Computed values

MACE-MPA-0 (machine-learned potential) run on TaNb5S6 (P-31m, No. 162), (0001) in-plane biaxial strain of +1% (remark: without LO-TO splitting) finished: highest zone-center phonon = 379 cm-1
r2SCAN+SOC run on TiInSn (Cmcm, No. 63) finished: volume = 20.7 Å³/atom
r2SCAN run on rutile MoO2 (P42/mnm) finished: density = 6.205 g/cm³, mean distance to the nearest neighbour = 1.998 Å [observed: MoO2 (P21/c): density 6.47 g/cm³ (given as specific gravity)]
HSE06+D3(BJ) run on WSCl4 (P-1, No. 2), at 1 GPa (remark: without LO-TO splitting) finished: highest zone-center phonon = 595 cm-1
r2SCAN run on CdAlGaSe3Te (P1, No. 1), (100) in-plane biaxial strain of +3% finished: theoretical band gap = 1.99 eV
r2SCAN run on Fr2AgGaF6 (Fm-3m, No. 225) finished: static dielectric constant = 8.3
PBEsol run on ScGaN2 (P1, No. 1) finished: highest zone-centre vibration of the computed cell = 639.2 cm⁻¹, energy of mixing from GaN and ScN in the F-43m structure = 67.19 meV/atom
PBEsol run on CaRhO6Br (P312, No. 149) finished: elastic Debye temperature = 488.2 K
r2SCAN run on TaNiRhZn (I-4m2) (remark: doubtful) finished: resistivity from phonons at 300 K (in the basal plane) = 22.43 μΩ cm, resistivity from phonons at 300 K (along c) = 45.90 μΩ cm, electron-phonon coupling constant λ = 0.057, electrons' mean free path at 300 K = 45.52 nm
HISS run on LaCuS2 (P3m1, No. 156), shear strain of +2.25% between the [0001] and [1-100] directions finished: theoretical band gap = 3.08 eV
HSE06 run on Ag2HgSiS2Se2 (Fmm2, No. 42) finished: density = 5.690 g/cm³, mean distance to the nearest neighbour = 2.339 Å, lattice constant a = 8.007 Å, lattice constant b = 8.172 Å, lattice constant c = 11.89 Å, mean distance from the Hg site to its 4 nearest neighbours = 2.657 Å
r2SCAN run on Hf2WRu (P4/mmm, No. 123) finished: density of states within about 0.2 eV of the Fermi level = 0.740 states/eV per atom, mean Fermi velocity = 5.569 10⁵ m/s, Drude plasma energy (mean over directions) = 6.615 eV, Drude plasma energy (in the basal plane) = 6.901 eV, Drude plasma energy (along c) = 6.003 eV, resistivity times mean free path, ρλ (mean over directions) = 7.608 10⁻¹⁶ Ω m²
MACE-MPA-0 (machine-learned potential) run on Cs2KRbAu4Se4 (Imm2, No. 44), uniaxially strained by +2% along [100] (remark: doubtful: it relaxed to a cell whose proportions differ from the given one's by over 8%) finished: volume = 38.4 Å³/atom
MACE-MPA-0 (machine-learned potential) run on HgZn2S3 (R3m, No. 160) finished: lowest optical phonon at the zone centre (negative if imaginary) = 37.58 cm⁻¹
HSE06 run on Ba2Sr2Ti2Se5S3 (P1) finished: density = 4.153 g/cm³, mean distance to the nearest neighbour = 2.546 Å, lattice constant a = 6.992 Å, lattice constant b = 7.075 Å, lattice constant c = 8.847 Å, mean distance from S to its nearest neighbour = 2.225 Å
PET-MAD-S 1.6 (machine-learned potential) run on ZrHfZn (I4mm, No. 107) finished: lowest optical phonon at the zone centre (negative if imaginary) = 134.6 cm⁻¹
r2SCAN+rVV10 run on SnS (P3m1, No. 156) finished: lattice constant a = 3.753 Å, density = 4.526 g/cm³, mean distance to the nearest neighbour = 2.617 Å, shortest distance from Sn to its first shell of neighbours = 2.617 Å, longest distance from Sn to its first shell of neighbours = 2.617 Å [observed: SnS (orthorhombic, Pnma): density 5.08 g/cm³]
HSE06 run on SrPtPdGa2 (I-4m2, No. 119) (remark: doubtful: it includes the strain energy of another functional's geometry) finished: formation energy = -0.84 eV/atom
HSE06+D3(BJ) run on LiSO3F (C2/m), +0.75% biaxial strain in the (001) plane (remark: without LO-TO splitting) finished: highest zone-center phonon = 1369 cm-1
OFR2 run on Ga3BP4 (P-4m2, No. 115) finished: hole mass (harmonic mean over directions) = 0.242 m_e
vdW-DF2 run on Nb, uniaxially strained by -1.5% along [001] finished: resistivity times mean free path, ρλ (in the basal plane) = 4.144 10⁻¹⁶ Ω m², resistivity times mean free path, ρλ (along c) = 4.079 10⁻¹⁶ Ω m², energy relative to the unstrained cell = 1.904 meV/atom, uniaxial stress, positive in tension = -1.764 GPa
PBEsol run on MgZnIn (F-43m, No. 216) finished: lowest optical phonon at the zone centre (negative if imaginary) = 145.4 cm⁻¹, electron-phonon coupling constant λ = 0.297, electrons' mean free path at 300 K = 20.02 nm
HSE06 run on La2MgScNi4Ga4 (C2/m, No. 12) finished: formation energy = -0.56 eV/atom
RPA@r2SCAN run on CsRbTeSe (P3m1, No. 156) finished: formation energy = -1.11 eV/atom